DFT results

Cu2HgGeS2Te2 [Fmm2, orthorhombic] / HSE06 (remark: doubtful: the average over energy may be far from the value at the Fermi level itself, and can even change the other way) / density of states N(E) averaged over approximately EF ± 0.4 eV: 0.026 states/eV per atom
Ca3Mg4 [P6_3/m, hexagonal], neutral Vac_Ca, supercell of 28 atoms / LDA / density of states N(E) averaged over approximately EF ± 0.4 eV: 0.750 states/eV per atom
Y5MoWS12 [C2, monoclinic] / r²SCAN (remark: doubtful: a missing or small moment may come from starting with too little spin, or none) / net magnetic moment μ: 0.05 μB per atom
Ti4CoSn(101) surface [P4/mcc, tetragonal], 6.0 Å thin film / r²SCAN / avg. NN distance rNN: 2.469 Å / film thickness (nucleus to nucleus): 5.033 Å / minimum atomic pair distance r_min: 2.262 Å